DFT results

r2SCAN+rVV10 with HSE06 band edges run on K₃As(0001) (P6₃/mmc) with a Ta₂C(01-11) (P-3m1) overlayer (remark: this method failed a lab check: a barrier's change between two metals on one substrate) finished: barrier height ΦBn = -0.181 eV, barrier height ΦBp = 0.910 eV
r2SCAN with hybrid band edges run on Ta₀.₇La₀.₃O₂.₂ on a 4H-SiC substrate (remark: a learned potential made the glass; this method failed a lab check: barrier for electrons) finished: conduction band offset (barrier for electrons) = 0.494 eV